DFT results

crystal & symmetry & system & functional & remark & result & experiment \\
\hline
ordered Ba$_{0.5}$Sr$_{0.5}$CdSi$_{0.75}$Ge$_{0.25}$ & I4mm, #107 & - & DFT (PBEsol) & - & heat of formation -0.39 eV atom⁻¹ & - \\
ordered Ga$_{0.5}$Al$_{0.5}$P & P-4m2, #115 & - & DFT (PBEsol) & - & heat of formation -0.49 eV atom⁻¹ & - \\
Mg2Cd3Se3Te2 & R3m & -3.6% uniaxial strain along [0001], other dimensions held & r2SCAN meta-GGA & - & computed bandgap energy 0.96 eV & - \\
WMoPtNi & Pmmm & - & DFT (PBEsol) & - & mean atomic volume 14.0 Å³/atom & - \\
Ta$_2$Al & P-62m, #189 & - & r2SCAN+rVV10 & - & near-Fermi-level density of states (DOS, window half-width ≈ 0.2 eV) 0.915 states/eV per atom & - \\
ordered Cd$_{0.75}$Hg$_{0.25}$S$_{0.5}$Te$_{0.5}$ & P3m1, #156 & uniaxial ε_[0001] = +2%, ε$_⊥$ = 0 & r2SCAN meta-GGA & - & lowest zone-center optical phonon frequency (negative if imaginary) 20.21 1/cm & - \\
ordered Ta$_{0.5}$Nb$_{0.5}$W$_{0.5}$Mo$_{0.5}$ & I4/mmm, #139 & biaxially strained by -1.5% in the (001) plane & optPBE-vdW & - & mean atomic volume 16.7 Å³/atom & - \\
Fe$_3$GeAl$_2$ & P4/mmm, #123 & - & r2SCAN meta-GGA & doubtful: it relaxed to a cell whose proportions differ from the given one's by over 8% & heat of formation 0.00 eV atom⁻¹ & - \\
MgZnS2 & P3m1 & - & PBEsol on HSE06 bands+SOC & - & basal-plane hole mobility at 300 K 22.14 cm²/(V s); hole drift mobility μ$_p$ (∥ c, T = 300 K) 10.59 cm²/(V s); μ$_h$ (strain-plane average, 300 K) 22.14 cm²/(V s); hole mobility perpendicular to the strained plane at 300 K 10.59 cm²/(V s) & - \\
Hf$_4$FeNi & P4/mmm, #123 & with the lattice vectors of Ti$_4$FeNi & r2SCAN meta-GGA & - & lowest zone-center optical phonon frequency (negative if imaginary) 69.04 1/cm & - \\
SrRh$_2$As$_2$ & I4/mmm, #139 & - & DFT (PBEsol) & - & compression modulus 86 GPa & - \\
MgCdSnS3 & P3m1 & +1% biaxial strain in the (11-20) plane, other dimensions held & PET-OMat-S (machine-learned potential) & - & lowest zone-center optical phonon frequency (negative if imaginary) 53.09 1/cm & - \\
Ag$_2$HgSnS$_4$ & I-42m, #121 & uniaxial ε_[001] = +1%, ε$_⊥$ = 0 & HSE06 hybrid DFT & - & computed bandgap energy 1.01 eV & unstrained Ag2HgSnS4 (wurtzite-stannite, Pmn21): band gap = 1.32 eV \\
In$_2$Te & Cmcm, #63 & biaxially strained by +1% in the (100) plane & r2SCAN meta-GGA & - & longest center-to-vertex distance in the Te coordination polyhedron 3.221 Å; ε$_⊥$ (normal to the (100) plane) -0.629 % & - \\
YTa$_2$Ni$_2$ & I4/mmm, #139 & - & DFT-LDA & - & near-Fermi-level density of states (DOS, window half-width ≈ 0.2 eV) 1.373 states/eV per atom & - \\
Hg$_3$GeSe$_4$ & C2, #5 & - & DFT-LDA & - & computed direct gap E$_g$,dir 1.268 eV & - \\
SrMn$_2$P$_2$ & P-3m1, #164 & - & HSE06 hybrid DFT & doubtful: it relaxed to a cell whose proportions differ from the given one's by over 8% & magnetic moment 2.00 μB/atom & - \\
Ga$_5$As$_4$Bi & Imm2, #44 & - & PET-OMat-S (machine-learned potential) & - & compression modulus 52 GPa & - \\
K$_2$Ca$_2$BiAs & P4mm, #99 & - & MACE-MPA-0+D3(BJ) (machine-learned potential) & - & heat of formation -0.79 eV atom⁻¹ & - \\
BaScAgTe$_2$Se & Cmcm, #63 & - & r2SCAN+D3(BJ)-ATM & - & electron band mass 0.60 mₑ & - \\
Sc$_6$AlN$_7$ & I4/mmm, #139 & - & DFT (PBEsol) & - & elastic stiffness constant C$_{44}$ 175.3 GPa; ν$_{VRH}$ 0.192; polycrystalline longitudinal elastic wave velocity v$_l$ 10.04 km/s; speed of sound (shear waves, polycrystal) 6.199 km/s; Debye temperature from elastic wave velocities 920.8 K & - \\
SnWMoS6 & Cm & - & r2SCAN+D3(BJ) & - & a-axis lattice constant 15.82 Å; unit cell dimension b 3.292 Å; cell length c 7.189 Å; calculated density 5.548 g/cm3; ⟨d$_{NN}$⟩ 2.433 Å; β (conventional cell) 109.2 degrees & - \\
Ca$_4$LaY$_3$Zn$_4$ & Cm, #8 & - & SevenNet-0 (machine-learned potential) & - & compression modulus 37 GPa & - \\
In3GaPAs3 & P3m1 & - & optB88-vdW & - & heat of formation -0.23 eV atom⁻¹ & - \\